| compound | symmetry | theory | result |
|---|---|---|---|
| Sr2CaTe3 | P-3m1 | r²SCAN+rVV10 | elastic constant C11 68.5 GPa; elastic constant C12 19.4 GPa; elastic constant C13 26.6 GPa; elastic constant C33 62.1 GPa; elastic constant C44 32.3 GPa; elastic constant C14 10.2 GPa |
| LaTl5Se4 | C2/m, No. 12 | HSE06 | computed VBM–CBM gap 0.80 eV |
| RbPu4O12 | P-1 | r²SCAN+U | magnetic moment per atom 0.41 μB/atom |
| V4CsSe8O24Cl | I4, No. 79 | HSE06 | computed direct gap E_g^dir 3.33 eV |